Calculated properties

amorphous mixed oxide of indium, gallium and zinc in the atomic proportions 4:1:1, Zn atom (neighbours O at 1.92, 1.97, 2.02 and 2.03 Å; nearest metal In at 2.91 Å; 1.92 Å from the defect) at an O vacancy (charge +2; the missing O was bonded to 2 In and 1 Zn; nearest metals Zn at 1.9 Å, In at 1.9 Å, In at 2.3 Å, In at 3.1 Å and In at 3.2 Å) / HSE06 on r2SCAN geometries (remark: such values missed their lab check; a learned potential made the glass) / nuclear quadrupole coupling constant C_Q of ⁶⁷Zn -22.2 MHz / quadrupolar asymmetry 0.43
initially unpassivated NbN(100) with hydrogen adsorbed to an areal density of 20.6 atoms/nm², removal of one surface atom as NbH(g), 0.78 nm² slab cell / r2SCAN+rVV10 (remark: not checked against measurements; a rebuilt layer, which a real surface needn't reach; an upper bound) / minimum removal energy over the sites sampled, any ligands coming from the surface 8.40 eV
gas-phase proton-transfer reaction In(CH₃)₃ + H₂O₂ → In(CH₃)₂(OOH) + CH₄ / ωB97X-D3(BJ) / d(In–O) of the new bond in the first product 2.04 Å / Mayer bond order of the new In-O bond in the first product 0.84 / Hirshfeld atomic charge of indium in product 1 0.65 e / H–C internuclear separation for the new bond in the second-listed product 1.10 Å / H–C Mayer bond order in the second product (new bond) 1.00
cubic ZnS:In (F-43m) with In_Zn on 3.12% of Zn sites, 8.0×10²⁰ cm⁻³, periodic neutral impurities, r2SCAN lattice of the undoped host, spin-orbit coupling neglected / TASK on r2SCAN geometries (remark: not checked against measurements) / calculated average position of the spin-minority impurity-derived gap band with respect to the valence band top 3.77 eV / calculated lowest energy of the in-gap impurity band in the minority-spin channel with respect to the valence band edge 3.49 eV / calculated upper edge of the minority-spin impurity band in the gap, measured from the valence band maximum 3.82 eV / minority-spin in-gap impurity band filling 0.0 % / In contribution to the minority-spin impurity band in the band gap 48 % / projection of the spin-down (minority) in-gap impurity band onto the atoms adjacent to In 40 %
AlN in P6₃mc, No. 186, interstitial O at the threading screw (c-type) dislocation, b = [0001], line direction [0001], lowest-energy core found, one defect every 10.0 Å along the line / DFT (r2SCAN) / O nearest-neighbour distance at the dislocation core (q = 0) 1.74 Å / Löwdin charge on O at the dislocation core in charge state 0 -0.83 e / lowest-energy site to core center distance (q = 0) 0.9 Å / excess Voronoi volume, in the undecorated dislocation core, of the lowest-energy site for defect charge 0 0.6 %
β-Si3N4(0001) with 6.0 NH2 and 6.0 NH per nm², etch step (*N)2Si(OH)2 + HF(g) → (*N)SiF(OH)2 + *NH (HF breaking the Si-N back bond; once the site has reacted with 1 H2O; the site also has a dative bond to *NH2), 1.50 nm² cell / r2SCAN+rVV10 / Si-F distance at the transition state (a bond that the reaction forms) 2.53 Å / N-H distance at the transition state (a bond that the reaction forms) 1.33 Å / scissile F–H bond length in the transition structure 1.14 Å / scissile Si–N bond length in the transition structure 2.06 Å / TS imaginary frequency (lower bound) 402 1/cm
GaN with Si₃N₄ films on its polar faces, N atom (bonded to 4 Ga at 1.91 to 2.00 Å; 2.3 Å from the defect's centre; 6.0 Å into the GaN from the interface at the N face (000-1) of GaN) at interstitial H (charge -1; 4.7 Å into the GaN from the interface at the N face (000-1) of GaN) in a stack / r2SCAN ΔSCF on HSE06 geometries (remark: atoms' shifts narrowly missed their lab check; one small model of the interface) / N 1s BE shift (reference: mean line position inside defect-free GaN) -0.58 eV
Al₃GaP₄ in P-43m, No. 215, Ta substitutional on Al, atomically ordered alloy, growth limit most favourable to defect formation, tantalum and aluminum chemical potentials of -1 and -0.44 eV, respectively, measured from the elements / r2SCAN with HSE06 band edges (remark: the defect may not keep this charge in a larger cell; not checked against measurements) / E_form at the VBM (q = -2) 8.61 eV
orthorhombic (Pca2_1) HfO₂(001) ferroelectric capacitor with Re(0001) electrodes at zero bias, monodomain layer 8 cation planes thick, abrupt junctions, hcp Re strained to be commensurate with it, P taken as the difference from cubic fluorite / PBEsol on r2SCAN+rVV10 geometries (remark: the same calculation in r2SCAN+rVV10 missed its lab check; the electrode is strained by up to 5.3%; includes any change in the interface's bonding) / n-type SBH difference between polarization states (away from minus toward the electrode) -1.26 eV
gas-phase dissociation Htriaz → CH3CHNNNHCH(CH3)2 + CH3, parent molecule: 1,3-diisopropyltriazene / CCSD(T)//ωB97X-D3(BJ) (remark: not checked against measurements) / energy required to break the bond at T = 0 K 3.03 eV
O-site N near the a-Al₂O₃/a-InGa₃Zn₂O₈ interface, site with 1 Ga, 2 In and 1 Zn neighbors in amorphous InGa₃Zn₂O₈, 6.3 Å away from interface 1 / HISS (remark: one site in one model; a metastable level in HSE06; the same calculation in HSE06 missed its lab check) / trap energy E_T − E_V for the 0/-1 transition, with respect to the a-InGa₃Zn₂O₈ valence band 2.50 eV
monoclinic HfO₂ in P2₁/c, No. 14, Mg in an interstitial position, defects of charge +2, no scattering by free electrons or holes, mean over crystal directions / r2SCAN + T-matrix and Boltzmann transport (remark: this method missed its lab check on dopants that give free carriers; the defect's scattering is probably a little low; the host's anharmonic force constants fit less well than usual) / defect density required to reduce the lattice thermal conductivity by 10% at 300 K 4.5e+19 cm⁻³ / defect density required to reduce the lattice thermal conductivity by 50% at 300 K 7.5e+20 cm⁻³
Al-site In near the a-Al₂O₃/a-In₃GaZn₂O₈ interface, 4.5 Å into the amorphous Al2O3 from interface 2, at a site bonded to 5 O, Fermi level at the VBM of amorphous In3GaZn2O8, against tetragonal In and fcc Al / hybrid DFT (HSE06) (remark: one site in one model; a hybrid's energy for a metal is a doubtful reference; not checked against measurements) / E_form(q = 0) 4.25 eV
Zn₂SnO₄ (P₄₁₂₂):Hf_Zn 6.25%, 1.5×10²¹ cm⁻³, uncharged dopants in a regular array, each next to 6 oxygen atoms, r2SCAN lattice as before doping, point symmetry 2 at the dopant, SOC ignored / LAK on r2SCAN geometries (remark: not checked against measurements; another form is close in energy, and other methods may prefer it) / doping shift ΔE_v of the lowest-energy component of the split VB edge -0.445 eV / spectral weight of the lowest VBM-derived level 11 % / ΔE on doping of the 2nd-lowest split VBM level -0.103 eV / spectral weight carried by the second-lowest component of the split valence band maximum 46 % / shift on doping of the third-lowest level of the split valence band edge 0.052 eV / percentage spectral weight of the third-lowest split VBM level 27 %
amorphous mixed oxide of indium, gallium and zinc in the atomic proportions 3:1:1, O atom (of a hydroxyl; neighbours In at 2.23 Å (which has 6 O), In at 2.24 Å (6 O), Zn at 2.34 Å (6 O); H at 0.974 Å; 0.97 Å from the defect) at interstitial H (charge +1; as a hydroxyl; nearest metals In at 2.4 Å, Zn at 2.5 Å, Zn at 2.6 Å, In at 2.6 Å and In at 2.6 Å) / DFT (r2SCAN) (remark: not checked against measurements; a learned potential made the glass; without the cell's charged background, about 0.2 eV higher per unit of positive charge; with the core hole its sign may differ) / ΔE_B(O 1s, initial state) with respect to the pristine-film O average 0.46 eV / initial-state O 1s core-level binding energy shift relative to the same atom in the defect-free structure 1.34 eV
amorphous mixed oxide of indium, gallium and zinc in the atomic proportions 1:1:2, O atom (neighbours Ga at 1.77 Å (which has 4 O), Zn at 1.92 Å (3 O), Zn at 2.01 Å (3 O); 2.58 Å from the defect) at interstitial H (charge -1; as H on metal; nearest metals Zn at 1.7 Å, Zn at 1.8 Å, Zn at 2.8 Å, Zn at 3.0 Å and In at 3.0 Å) / r2SCAN ΔSCF (remark: not checked against measurements; a learned potential made the glass; usually not the lowest form at this charge; without the cell's charged background, about 0.2 eV higher per unit of positive charge) / ΔE_B(O 1s) with respect to the pristine-film O average -0.90 eV
gas-phase proton-transfer reaction Ta(CH₃O)₃(NH₂)₂ + NH₃ → Ta(CH₃O)₂(NH₂)₃ + CH₃OH / PW6B95-D3(BJ)//ωB97X-D3(BJ) (remark: the same calculation in ωB97M-V missed its lab check on activation energies; the saddle lies below the separated products) / H(TS) − H(separated reactants) at 298 K on the singlet (S = 0) surface 39.9 kJ/mol
β-phase Ga₂O₃(010) surface after hydroxylation, with areal densities of 5.8 nm⁻² for terminal OH and 5.8 nm⁻² for bridging OH, reaction O-H* + WF6 → O-WF5* + HF (first ligand exchange), in-plane supercell area 1.37 nm² / rev-vdW-DF2//r2SCAN+rVV10 (remark: not checked against measurements) / overall reaction energy, from separated reactants to separated products -0.35 eV / reaction energy from separated reactants to separated products, best site found -0.73 eV / E_rxn with the gaseous product still adsorbed, relative to the separated reactants -0.85 eV / E_des of the gaseous product 0.49 eV
a Ga vacancy near the interface of pseudomorphic Al0.25Ga0.75N on GaN(0001), 3.6 Å into the GaN from interface 1, the Ga face, (0001), of GaN against Al0.25Ga0.75N, at a site bonded to 4 N, Fermi level at the VBM of GaN, against α-Ga / hybrid DFT (HSE06) (remark: one site in one model; a hybrid's energy for a metal is a doubtful reference; not checked against measurements) / E_form(q = 0) 7.85 eV / E_form(q = -1) 9.24 eV / E_form(q = -2) 11.06 eV / E_form(q = -3) 13.27 eV
GaN, Pt substitutional on Ga, charge +2, spin 1/2, about Cs symmetry, nucleus: Ga with 4 N at 1.93 to 2.02 Å, 3.27 Å from the atom with the most spin, mean of 2 alike / PBEsol on HSE06 geometries / ⁶⁹Ga quadrupole coupling constant 22.3 MHz / spin density integrated over the atom's Voronoi cell 0.005 electrons
CuAl2 in I4/mcm, Re on Cu's site / PBEsol on r2SCAN geometries (remark: not checked against measurements) / solution energy of Re relative to bulk Re and bulk Cu 0.64 eV
monoclinic ZrO2 in P21/c, Ta on Zr's site next to a vacancy of O, charge 0, spin 1/2, on the O site with 4 Zr at a mean 2.21 Å, about C1 symmetry, nucleus: Ta with 6 O at 2.03 to 2.22 Å, part of the defect and with the most spin / hybrid DFT (HSE06) (remark: transition-metal guests' couplings missed their lab check; the orbital term is left out, and may be large; the isotropic part lacks core polarization; in a test radical the isotropic part was over 25% off the all-electron value) / ¹⁸¹Ta anisotropic hyperfine parameter b (A∥ = a + 2b) -55.2 MHz
F-43m GaSb host with germanium incorporated at 3.12% of the antimony lattice positions (5.5×10²⁰ cm⁻³), ordered neutral dopants, r2SCAN+rVV10 lattice parameters of the pristine host, spin-orbit coupling neglected / DFT (r2SCAN) (remark: the same calculation in HSE06 missed its lab check) / shift of the absorption edge to higher energy 0.451 eV / optical effective mass of holes m*_opt 0.321 m_0 / Drude plasma frequency 1.54 eV
amorphous In-Ga oxide (In:Ga = 1:2), Ga atom (bonded to 4 O at 1.80 to 1.92 Å), defect-free, quenched sample 4 / LAK on r2SCAN geometries (remark: such values missed their lab check; a learned potential made the glass) / C_Q(⁷¹Ga) -31.2 MHz
Cl-terminated Ge(111) (one Cl per top Ge atom) with 6.4 Cl per nm² additionally adsorbed, removal of one surface atom as GeCl2(g), 1.25 nm² slab cell / RPBE//r2SCAN+rVV10 (remark: not checked against measurements; a rebuilt layer, which a real surface needn't reach; an upper bound) / minimum removal energy over the sites sampled, any ligands coming from the surface 0.11 eV
sapphire (Al₂O₃), Rh in an interstitial position, charge +2, spin 1/2, about Ci symmetry, nucleus: O with 4 Al at 1.85 to 1.98 Å, 4.67 Å from the atom with the most spin, mean of 2 alike / r2SCAN on HSE06 geometries (remark: in a test radical the isotropic part was over 25% off the all-electron value) / isotropic ¹⁷O HFCC -4.30 MHz / ¹⁷O anisotropic HFCC A_aniso (A∥ = A_iso + 2A_aniso) -0.84 MHz
oxygen vacancy (V_O) in the vicinity of the β-Ga₂O₃(-201)/amorphous Al₂O₃ interface, 6.0 Å into the β-Ga2O3 from interface 2, total charge +1, reaction: H in the O vacancy → the vacancy + H on a nearby anion / hybrid DFT (HSE06) (remark: one path at one site in one model; not checked against measurements) / forward reaction barrier 1.86 eV / E_a,rev 0.94 eV / reaction energy ΔE_r (E_FS − E_IS) 0.92 eV
Cl-doped cubic SrTiO₃ (Pm-3m) with 2.08% of the O sites substituted (1.0×10²¹ cm⁻³), periodic neutral impurities, r2SCAN lattice of the undoped host, spin-orbit coupling neglected / DFT (r2SCAN) (remark: not checked against measurements; forms that distort the whole host were lower) / free-electron density normalized to the dopant density (n/N_dop) 1
the reaction AlH3(N(CH3)3)* → AlH2(N(CH3)3)* + H* on Al-terminated RuAl(100) precovered with 1.9 dmbd per nm², 1.61 nm² cell, dmbd: 2,3-dimethylbutadiene / rev-vdW-DF2 (remark: this method missed its lab check on clean surfaces' barriers; the clean surface's cell may differ in width) / ΔE_a,app (covered − clean), with gas-phase reference states 0.33 eV
HfO₄Zr in Pc, No. 7, W substitutional on Hf paired with a F substitutional on O, polar orthorhombic phase, Hf and Zr in alternate (001) planes, charge -1, spin 1, on the O site with 2 Hf and 1 Zr at a mean 2.11 Å, about C1 symmetry, nucleus: Zr with 7 O at 2.04 to 2.28 Å, 3.39 Å from the atom with the most spin / PBEsol on HSE06 geometries (remark: hardly checked against measurements for such a metal; the isotropic part lacks core polarization) / ⁹¹Zr anisotropic hyperfine coupling constant b (A∥ = a + 2b) 0.59 MHz
a shorted capacitor of wurtzite GaN (0001) between MoO2-ended SrMoO3(001) electrodes, 8 cation planes thick, cubic perovskite SrMoO3 strained to fit the film, abrupt single-domain model / spin-polarized r2SCAN+rVV10 on geometries relaxed without spin (remark: the same calculation in r2SCAN+rVV10 missed its lab check; a band edge is near the Fermi level in r2SCAN+rVV10, so carriers may spill into the film; includes any change in the interface's bonding) / n-type SBH difference between polarization states (away from minus toward the electrode) 1.22 eV
NNb₂ in P-31m, No. 162, Ge diffusing interstitially / optB86b-vdW on r2SCAN geometries (remark: not checked against measurements; a lower, disordered structure isn't counted) / migration energy in the (001) plane 1.82 eV / migration barrier in all three dimensions 2.96 eV / solution energy at the highest saddle point, relative to bulk Ge 5.88 eV / ΔE (true interstitial − most stable form, on a host atom's site) 0.56 eV / activation energy for migration as a true interstitial, with no stop on a host atom's site 1.26 eV